{"formula": "bare Mo(110)", "case": "surface Mo atom (bonded to 10 Mo, and to F of the adsorbate; level with the adsorbate-free surface's top heavy atom; one of 2 alike) beside intact adsorbed hexafluorobutadiene, coverage 0.89 per nm²", "xc": "r2SCAN+rVV10", "remark": "at best metastable, as a reacted form is lower", "shortest Mo–Mo bond length [angstrom]": 2.66, "longest Mo-Mo bond distance [angstrom]": 3.17, "substrate–adsorbate bond distance d(Mo–F) [angstrom]": 2.50}